formula & symmetry & method & result \\
\hline
triclinic C$_{15}$H$_{12}$Cl$_{2}$N$_{2}$ & P-1, #2 & HSE06 hybrid DFT & calculated direct band gap 4.09 eV; calculated band gap including spin-orbit coupling 4.01 eV \\
Rb2CaThO4 & P2/m & r2SCAN meta-GGA & calculated direct band gap 3.74 eV; calculated band gap including spin-orbit coupling 3.52 eV \\
InGaS2 & I4/mcm & HSE06 hybrid DFT & calculated direct band gap 0.58 eV; calculated band gap including spin-orbit coupling 0.45 eV; calculated smallest direct gap including spin–orbit coupling (SOC) 0.56 eV \\
rhombohedral Na$_{3}$Y$_{3}$PaS$_{8}$ & R-3m, #166 & HSE06 hybrid DFT & calculated direct band gap 1.74 eV \\